bare GaN(10-10), surface Ga atom (bonded to 3 N, and to N of the adsorbate; level with the adsorbate-free surface's top heavy atom; Ga-N 1.92 to 1.95 Å, Ga-adsorbate N 2.02 Å; one of 2 alike) beside the adsorbed product of the step Hf(NMe2)4 → Hf(NMe2)3* + NMe2*, coverage 1.01 per nm²
functional: r²SCAN ΔSCF on r²SCAN+rVV10 geometries
remark: its lab check passed, but had no case like this; the product may have lower forms
Ga 2p3/2 CLS relative to the substrate component: 0.52 eV
initial-state contribution to the Ga 2p3/2 core-level shift relative to the substrate peak: 0.50 eV
relaxation contribution to the Ga 2p3/2 chemical shift with respect to the substrate peak: 0.02 eV

clean amorphous InGaZnO4 surface, Ga atom (in C2H6Ga; bonded to 2 C, and to 2 O of the surface) of reacted GaMe3 (split into C2H6Ga (on O) and CH3 (on Ga)), coverage 0.86 per nm²
functional: r²SCAN ΔSCF on r²SCAN+rVV10 geometries
remark: not checked against measurements; one small patch, and a learned potential made the glass; other products may be lower
ΔBE(Ga 2p3/2) relative to Ga bonded to 3 C in GaMe3(g): -0.15 eV
initial-state part of the Ga 2p3/2 shift (relative to Ga bonded to 3 C in gaseous GaMe3): 0.98 eV
final-state (screening) part of the Ga 2p3/2 shift (relative to Ga bonded to 3 C in gaseous GaMe3): -1.13 eV

hydroxyl-terminated beta-Ga2O3 (010) surface carrying 5.8 OH/nm² at terminal sites and 5.8 OH/nm² at bridging sites, surface Ga atom (bonded to 4 O, and to N of the adsorbate; 1.8 Å below the adsorbate-free surface's top heavy atom) beside the adsorbed product of the step OH* + aniline → NHPh* + H2O, coverage 0.73 per nm²
functional: HSE06 ΔSCF on r²SCAN+rVV10 geometries
remark: its lab check passed, but had no case like this; the product may have lower forms
Ga 2p3/2 CLS relative to the substrate component: -0.29 eV

α-quartz SiO2(0001) with 9.7 geminal silanols per nm², Ga atom (bonded to 3 C, and to O of the surface) of intact adsorbed GaMe3, coverage 0.70 per nm²
functional: HSE06 ΔSCF on r²SCAN+rVV10 geometries
remark: not checked against measurements
ΔBE(Ga 2p3/2) relative to Ga bonded to 3 C in GaMe3(g): -1.16 eV